{"formula": "Al8CoMg2", "sg": "P4/mmm", "xc": "r²SCAN", "net spin moment [μ_B/atom]": 0.00}
{"formula": "AuTbSb2", "sg": "P4/nmm", "xc": "r²SCAN", "remark": "4f moments left out", "net spin moment [μ_B/atom]": 0.00}
{"formula": "ZrSr2O4", "sg": "P4_2/ncm", "xc": "r²SCAN", "net spin moment [μ_B/atom]": 0.00}
{"formula": "Al6Sr2O11", "sg": "Pnnm", "xc": "r2SCAN0", "net spin moment [μ_B/atom]": 0.00}
{"formula": "SiNCl", "sg": "Pca2_1", "xc": "optB86b-vdW", "net spin moment [μ_B/atom]": 0.00}
{"formula": "CaMg2As2", "sg": "P-3m1", "xc": "r²SCAN", "net spin moment [μ_B/atom]": 0.00}
{"formula": "Pt2RbTe3", "sg": "R-3m", "xc": "r2SCAN+rVV10", "net spin moment [μ_B/atom]": 0.00}
{"formula": "Ru2CeSi2", "sg": "I4/mmm", "xc": "PBEsol", "remark": "the magnetic order is undecided", "net spin moment [μ_B/atom]": 0.00}
{"formula": "GaIrFe2", "sg": "F-43m", "xc": "r²SCAN", "net spin moment [μ_B/atom]": 1.45}
{"formula": "CrLaOSe2", "sg": "Pnma", "xc": "r²SCAN", "remark": "the magnetic order is undecided", "net spin moment [μ_B/atom]": 0.60}
{"formula": "GaZnAsTe", "sg": "R3m", "xc": "HSE06+D3", "net spin moment [μ_B/atom]": 0.00}
{"formula": "W4Gd2O15", "sg": "P2_1/c", "xc": "r²SCAN", "remark": "the magnetic order is undecided", "net spin moment [μ_B/atom]": 0.00}
{"formula": "Zn3Th", "sg": "P6_3/mmc", "xc": "r²SCAN", "net spin moment [μ_B/atom]": 0.00}
{"formula": "NiY4S3", "sg": "R-3m", "xc": "r²SCAN", "remark": "the magnetic order is undecided", "net spin moment [μ_B/atom]": 0.05}
{"formula": "LaSrTe2", "sg": "R-3m", "xc": "PBEsol", "net spin moment [μ_B/atom]": 0.00}
{"formula": "HfTeSe", "sg": "P3m1", "xc": "optB86b-vdW", "net spin moment [μ_B/atom]": 0.00}